We ran LAK on r2SCAN geometries on an In atom (neighbours O at 2.07, 2.08, 2.10, 2.14 and 2.26 Å; nearest metal Zn at 2.96 Å; 5.43 Å from the defect) at an O vacancy holding one H (charge 0; as H on metal; the missing O was bonded to 1 In and 3 Zn; nearest metals Zn at 1.7 Å, Zn at 1.9 Å, Zn at 2.6 Å, In at 2.7 Å and Ga at 3.2 Å) in amorphous InGaZnO$_{4}$ (remark: not checked against measurements; a learned potential made the glass; the isotropic part lacks core polarization; this form is never the stable one in HSE06) and found that its a$_{iso}$(¹¹⁵In) is 99.0 MHz, its ¹¹⁵In HFCC (smallest-magnitude principal component) is 97.0 MHz, its second-strongest principal hyperfine coupling to the indium-115 nucleus is 97.0 MHz and its principal value of A(¹¹⁵In) with the largest magnitude is 102 MHz.